r2SCAN+rVV10 gives bilayer Ti2PS2 (remark: this method failed a lab check: work of separation) a work of separation W_sep of 0.371 J/m2.
r2SCAN with hybrid band edges gives the Si0.9La0.1O1.67N0.19/4H-SiC heterojunction (remark: a learned potential made the glass) a valence band offset (4H-SiC relative to Si0.9La0.1O1.67N0.19) of 2.016 eV.
HSE06 with spin–orbit coupling gives the GaSb/In0.1875Ga0.8125P0.25Sb0.75 interface on GaSb(001) a conduction band offset (In0.1875Ga0.8125P0.25Sb0.75 relative to GaSb) of -0.252 eV, a valence band offset (GaSb relative to In0.1875Ga0.8125P0.25Sb0.75) of 0.082 eV, a computed bandgap of GaSb of 0.589 eV and a computed bandgap of In0.1875Ga0.8125P0.25Sb0.75 of 0.419 eV.
r2SCAN with HSE06 band edges predicts that GaZr on amorphous ZrO2 (remark: a learned potential made the glass; doubtful) has a p-SBH of 4.062 eV.
r²SCAN gives a ScZn/GaN(0001) Schottky junction a γ_int of -0.15 J/m2.
r2SCAN+rVV10 gives LaSeF(0001)/Bi2Se3(0001) a W_sep of 0.25 J/m2, a closest atomic contact across the interface of 3.06 Å and an interface dipole of -0.43 eV.
r2SCAN+rVV10 predicts that Rh(111) on AlF3(10−10) (rhombohedral trifluoride structure) (remark: this method failed a lab check: a work of adhesion's change between two substrates) has a W_sep of 0.26 J/m2, an adhesion energy W_ad (capped at twice the metal's surface energy) of 0.26 J/m2 and a Young–Dupré contact angle of 155 degrees.
r2SCAN+rVV10 gives WTe2(001)/AlAs(110) a closest atomic contact across the interface of 3.58 Å and an interface dipole of -0.04 eV.
r2SCAN with HSE06 band edges gives a LaIr5/InAlAs2(110) Schottky junction (remark: this method failed its lab check) an n-SBH of 0.39 eV and a p-SBH of 0.97 eV.
r2SCAN+rVV10 with HSE06 band edges predicts that Ia-3 Dy2O3(110) on P-4m2 Ga2AsP(112) [zincblende (110)] (remark: 4f levels left out) has a valence band offset (Dy2O3 relative to Ga2AsP) of -3.11 eV and a conduction band offset (Dy2O3 relative to Ga2AsP) of 0.62 eV.
r2SCAN+rVV10 with HSE06 band edges predicts that a Ti2AlN(0001)/La2SiO5(010) Schottky contact (remark: this method failed a lab check: a barrier's change between two metals on one substrate) has an n-SBH of 1.70 eV and a p-SBH of 4.54 eV.
r²SCAN gives As substituting for Si at the MoSi2(110)/Si(111) interface (1.95×10¹⁴ cm⁻²) (remark: the contact is strongly strained; an idealized interface; this method failed its lab check) a total energy with the impurity replacing Si in the interior of Si minus that with it at the main interface site of 0.57 eV, an energy at the substitutional site in the sixth Si atomic layer relative to the main interface site of 0.55 eV, an energy at the substitutional site in the third Si atomic layer relative to the main interface site of 0.47 eV, an energy with respect to the main interfacial site when replacing Si in the first atomic layer of silicon of 0.14 eV, an energy change on moving the impurity from the main interface site to the Si site in the first atomic layer of MoSi2 of 0.00 eV and a dopant energy on the Si sublattice deep inside MoSi2, relative to the primary interface site of 1.21 eV.
HSE06 with spin–orbit coupling gives the Cd0.9375Mg0.0625S0.9375Te0.0625/Hg0.5625Mg0.4375S0.75Se0.25 interface on InP(110) a conduction band offset (Hg0.5625Mg0.4375S0.75Se0.25 relative to Cd0.9375Mg0.0625S0.9375Te0.0625) of -0.347 eV, a valence band offset (Cd0.9375Mg0.0625S0.9375Te0.0625 relative to Hg0.5625Mg0.4375S0.75Se0.25) of 0.076 eV, a computed bandgap of Cd0.9375Mg0.0625S0.9375Te0.0625 of 1.884 eV and a computed bandgap of Hg0.5625Mg0.4375S0.75Se0.25 of 1.612 eV.
HSE06 with spin–orbit coupling predicts that In0.0625Ga0.9375As/Ge on Ge(110) (remark: this method failed a lab check: barrier for electrons) has a conduction band offset (Ge relative to In0.0625Ga0.9375As) of 0.051 eV.
r2SCAN with hybrid band edges gives the Si0.8Sc0.2O1.9/GaN heterojunction (remark: a learned potential made the glass; this method failed a lab check: barrier for electrons) a conduction band offset (Si0.8Sc0.2O1.9 relative to GaN) of 4.155 eV.
r2SCAN+rVV10 predicts that CaZrO3(001)/NiAl(110) (remark: this method missed its lab check) has a static dielectric constant κ of the film's parent bulk crystal perpendicular to the interface of 29.0 and a clamped-ion bulk permittivity of the film material in the film thickness direction of 4.29.
a dielectric-dependent hybrid with spin–orbit coupling gives La0.5Bi0.5GaO3/Na0.5Ag0.5Ta0.25Nb0.75O3 on SrTiO3(001) (remark: this method failed a lab check: barrier for electrons) a conduction band offset (Na0.5Ag0.5Ta0.25Nb0.75O3 relative to La0.5Bi0.5GaO3) of -1.247 eV.
r2SCAN+rVV10 gives Fm-3m ScSb(100) on P4mm PbTiO3(210) a closest atomic contact across the interface of 1.99 Å and an interface dipole of 0.73 eV.
r²SCAN predicts that an YAu/GaN(10-10) Schottky junction has a γ_int of -0.23 J/m2.
r2SCAN+rVV10 predicts that ZrGe2(001)/AgGaTe2(101) has a closest atomic contact across the interface of 2.51 Å and an interface dipole of -0.08 eV.
r2SCAN with HSE06 band edges gives the SiO2/4H-SiC(11-20) heterojunction (remark: a learned potential made the glass; this method missed its lab check) a valence band offset (4H-SiC relative to SiO2) of 1.90 eV and a barrier from the valence band of 4H-SiC to the conduction band of SiO2 of 4.66 eV. In the lab, the interface of SiO2 with SiC (4H) shows a valence band offset of 2.9 eV (SiC's edge is the higher, (0001) face, internal photoemission).
r2SCAN+rVV10 predicts that P-6m2 TaN(10-10) on I-42d CuInTe2(001) (remark: this method failed a lab check: work of separation) has a W_sep of 0.45 J/m2.
r2SCAN with hybrid band edges predicts that the Hf0.7Ga0.3O1.85/GaN heterojunction (remark: a learned potential made the glass) has a valence band offset (GaN relative to Hf0.7Ga0.3O1.85) of 1.096 eV.
r2SCAN+rVV10 predicts that Mo(110)/Ti2GaN(10-10) has a W_sep of 2.74 J/m2, a closest atomic contact across the interface of 2.61 Å and a ΔΦ (Mo relative to Ti2GaN) of 0.80 eV.
r²SCAN gives a crystalline Os electrode on HfSiO4, with 4.5 O/nm² at the interface (remark: a learned potential made the glass; this method failed its lab check) an eWF of 5.401 eV.
r2SCAN+rVV10 gives BaTe(100)/NaLuS2(10-14) a W_sep of 0.43 J/m2, a closest atomic contact across the interface of 3.09 Å and an interface dipole of -0.29 eV.
r²SCAN gives an IrSi/Si(001) Schottky junction, with As segregated at the interface a γ_int of 1.18 J/m2.
r2SCAN+rVV10 with HSE06 band edges predicts that a film of Li3P(10-11) on ZnO(10-10) has a valence band offset (Li3P relative to ZnO) of 2.08 eV and a conduction band offset (Li3P relative to ZnO) of 0.84 eV.
r²SCAN predicts that Ni4B3 on BeTe(001) has a γ_int of 1.46 J/m2.
HSE06 with r2SCAN's spin-orbit shift gives a HfNI/MoSe2 van der Waals heterostructure a computed bandgap of MoSe2 of 1.795 eV and a computed bandgap of HfNI of 1.367 eV.
r²SCAN gives P in place of Si at the interface of Er3Si5(0001) on Si(111) (1.3×10¹⁴ per cm²) (remark: a lone dopant may differ; an idealized interface; this method failed its lab check) a total energy with the impurity replacing Si in the interior of Si minus that with it at the main interface site of 0.80 eV, an energy at the substitutional site in the sixth Si atomic layer relative to the main interface site of 0.78 eV, an energy at the substitutional site in the third Si atomic layer relative to the main interface site of 0.72 eV, an energy difference ΔE (substitutional site in the 2nd Si atomic plane minus main interfacial site) of 0.74 eV, an energy with respect to the main interfacial site when replacing Si in the first atomic layer of silicon of 0.31 eV and a ΔE (interface interstitial minus main interface site) of 0.09 eV.
r2SCAN+rVV10 predicts that Au(001)/Fe2P-structured Pd2Si(11−21) has a W_sep of 2.61 J/m2, an adhesion energy W_ad (capped at twice the metal's surface energy) of 2.61 J/m2, a Young–Dupré contact angle of 29 degrees and an equilibrium interface separation d_eq of 1.83 Å.